compound  symmetry  case  method  remark  result
CrAu2  Pnma  at a pressure of 6 GPa  HSE06 hybrid DFT  -  average DOS within approximately ±0.4 eV of the Fermi level 0.341 states/eV per atom; maximum atom-resolved spin moment 4.044 μ_B
GdAu2Ge2  I4/mmm  -  r2SCAN meta-GGA  doubtful: it includes the strain energy of another functional's geometry  formation energy from the elements -0.50 eV/atom
Cs2HgSe2  C2/m  biaxial ε∥ = -1.2%, (001) plane  SevenNet-l3i5 (machine-learned potential)  doubtful  elastic strain energy 0.926 meV/atom; average in-plane stress (tensile positive) -0.261 GPa
TaPd6Zn  P4/mmm  -  HSE06 hybrid DFT  -  compression modulus 182 GPa